Computed values

DFT (LDA) run on 4H-SiC, +4.5% shear strain between [0001] and [1-100] finished: lowest optical phonon frequency at Γ (imaginary shown as negative) = 189.5 1/cm
DFT-r2SCAN run on Pb2CdSnTe4 (space group P2/m) finished: cell parameter a = 7.777 angstrom, b = 4.509 angstrom, lattice constant c = 7.842 angstrom, volumetric mass density = 7.403 g cm⁻³, average nearest-neighbour interatomic distance = 3.143 angstrom, conventional unit-cell parameter β = 109.5 deg